First-principles data

r2SCAN+rVV10//rev-vdW-DF2 predicts that H<sub>2</sub> adsorbed on the CH<sub>3</sub>-precovered (8.8 nm⁻²), Al/Ir-terminated IrAl(110) surface (in-plane cell area 1.02 nm²) (remark: the same calculation in rev-vdW-DF2 missed its lab check on clean surfaces) has an adsorption energy (negative if bound) of -0.05 eV.
r2SCAN on HSE06 geometries gives C<sub>O</sub>-Ga<sub>Zr</sub> in baddeleyite (zirconia) (charge +2, spin 1/2, on the O site with 3 Zr at a mean 2.09 Å, about C1 symmetry, nucleus: Zr with 7 O at 2.05 to 2.28 Å, 3.11 Å from the atom with the most spin) (remark: the isotropic part lacks core polarization; in a test radical the isotropic part was over 25% off the all-electron value) an axial ⁹¹Zr hyperfine coupling b (A∥ = a + 2b) of -1.55 MHz.
harmonic transition-state theory on RPBE//rev-vdW-DF2 predicts that the reaction Al(CH3CH(CH2)CH3)(hfac)* → Al(CH3CH(CH2)CH3)* + hfac* on Al/Cu-terminated η2-CuAl(001) (axes b < c < a) (hfac: hexafluoroacetylacetonate) (remark: a lower path, on which other bonds change too, may exist; further bonds break past the saddle) has a log10 of the forward rate constant in s⁻¹ (200 °C) of -3.1, a log10 of the forward rate constant in s⁻¹ (300 °C) of -0.1, a log10 of the forward rate constant in s⁻¹ (400 °C) of 2.0 and a log10 of the backward rate constant in s⁻¹ (300 °C, per site at unit coverages) of 6.0.
r2SCAN predicts that a Ga atom (neighbours O at 1.93, 2.01, 2.05, 2.09 and 2.28 Å; H at 1.54 Å; nearest metal Ga at 3.02 Å; 1.54 Å from the defect) at interstitial H (charge -1; as H on metal; nearest metals Ga at 1.5 Å, Ga at 2.5 Å, Ga at 2.7 Å, In at 2.9 Å and In at 3.2 Å) in amorphous 2:3:1 indium-gallium-zinc oxide (remark: not checked against measurements; a learned potential made the glass; usually not the lowest form at this charge; without the cell's charged background, about 0.2 eV higher per unit of positive charge; with the core hole its sign may differ) has an initial-state Ga 1s binding-energy shift (relative to its element's mean in the defect-free film) of -0.63 eV and an initial-state Ga 1s binding-energy shift (relative to the same atom without the defect) of -0.60 eV.
HSE06 ΔSCF on r2SCAN geometries gives an O atom (neighbours Ga at 1.84 Å (which has 4 O), Zn at 1.98 Å (4 O), Ga at 2.01 Å (5 O), Zn at 2.16 Å (5 O)) in amorphous 1:3:2 indium-gallium-zinc oxide (no defects, quench #6) (remark: not checked against measurements; a learned potential made the glass) a core-level O 1s binding-energy shift (relative to its element's mean in the defect-free film) of 0.42 eV.
r2SCAN gives an O atom (bonded to 4 In; 2.73 Å from the defect) at an O vacancy (charge +2; the missing O was bonded to 4 In; nearest metals In at 2.2 Å, In at 2.4 Å, In at 2.5 Å, In at 2.5 Å and In at 3.0 Å) in amorphous 3:2:1 indium-gallium-zinc oxide (remark: not checked against measurements; a learned potential made the glass; without the cell's charged background, about 0.2 eV higher per unit of positive charge; with the core hole its sign may differ) an initial-state O 1s binding-energy shift (relative to its element's mean in the defect-free film) of 0.28 eV and an initial-state O 1s binding-energy shift (relative to the same atom without the defect) of 0.26 eV.
ωB97M(2) with measured sublimation enthalpies and rev-vdW-DF2's formation energy of the solid predicts that the reaction Cu(hfac)2(g) + 7/3 Al(CH3)3(g) → CuAl2(s) + 1/3 Al(hfac)(CH3)2(g) + CF2CCHCCF(g) + 19/3 CH3F(g) + 10/3 CO(g) + 2/3 HF(g) (hfac: hexafluoroacetylacetonate) (remark: the same calculation in ωB97M-V missed its lab check) has a reaction enthalpy at 298 K of 5.58 eV.
HISS predicts that O interstitial near the HfO<sub>2</sub>–Si(001) interface (0.6 Å into the Si from interface 2, lower (001) face of Si against HfO<sub>2</sub>, bonded to 2 Si at charge +2 and to 2 Si at charge 0) (remark: one site in one model; a metastable level in HSE06; the same calculation in HSE06 missed its lab check) has a transition level above valence band of Si (+2/+1) of 1.24 eV.
HSE06 predicts that a •N≡Ga3 dangling bond with an added F, near the interface of Al<sub>2</sub>O<sub>3</sub> on GaN(0001) (in the GaN, 1.2 Å away from interface 2 with Al<sub>2</sub>O<sub>3</sub>, nitrogen face (000-1)) (remark: one site in one model; the passivant doesn't stay bonded at the defect; the defect moves or rebonds away from this site; its depth differs with its charge) has a net spin moment (charge state -1) of 1 μB, a length of the F atom's shortest bond, to Al (charge state -1) of 1.871 Å, an intrinsic atomic orbital (IAO) charge of the F atom (charge state -1) of -0.52 e and a largest Hirshfeld spin of one atom, on N (charge state -1) of 0.77 μB.
rev-vdW-DF2 predicts that the band of the bend of OH bonded to Al and In (the higher in wavenumber of 2 such; one mode per cell) at the reacting site after the step O-AlCl2* + H2O → O-AlCl(OH)* + HCl (earlier: AlCl3 monomer binds at O-H and loses Cl as HCl) on amorphous InGaZnO<sub>4</sub> surface carrying 6.9 × 10¹⁴ OH/cm² (in-plane cell area of 1.2 nm²) (remark: not checked against measurements; one small patch, and a learned potential made the glass; the product may have lower forms) has an infrared intensity (per cell, field normal to the surface) of 4.5 km/mol.
HSE06 gives Vac<sub>Ca</sub>-F<sub>i</sub> in alpha-calcium fluoride (global-minimum configuration found for each charge state) (remark: the supercell may bias an open shell's anisotropy; not checked against measurements) a transition level above the valence band top at a hydrostatic volume change of -1.5% (-1/-2) of 2.694 eV, a transition level above the valence band top at a hydrostatic volume change of +1.5% (-1/-2) of 2.591 eV, a transition level above the valence band top at -2% biaxial strain in the (001) plane in the most favourable orientation (-1/-2) of 2.680 eV, a transition level above the valence band top at +2% biaxial strain in the (001) plane in the most favourable orientation (-1/-2) of 2.430 eV, a transition level above the valence band top at -1% strain under uniaxial stress along [110] in the most favourable orientation (-1/-2) of 2.644 eV and a transition level above the valence band top at +1% strain under uniaxial stress along [110] in the most favourable orientation (-1/-2) of 2.610 eV.
rev-vdW-DF2 predicts that CH3N(CH3)CH2CHN(CH3)CH3 adsorbed on Al-terminated NiAl(100) (remark: this method missed its lab check) has a formation energy (against CH4(g), NH3(g) and H2(g)) of 3.84 eV.